Q: What does r²SCAN+rVV10 give for a surface Ru atom (bonded to 9 Ru, and to C of the adsorbate; 0.1 Å above the adsorbate-free surface's top heavy atom; one of 2 alike) beside reacted GaEt3 (split into C2H5Ga (on Ru) and 2 × C2H5 (on Ru)) on bare Ru(0001) (coverage 0.99 per nm²) (remark: other products may be lower)?
A: The shortest bond length Ru-Ru is 2.59 Å, the longest bond length Ru-Ru is 2.76 Å and the bond length Ru-C (to the adsorbate) is 2.18 Å.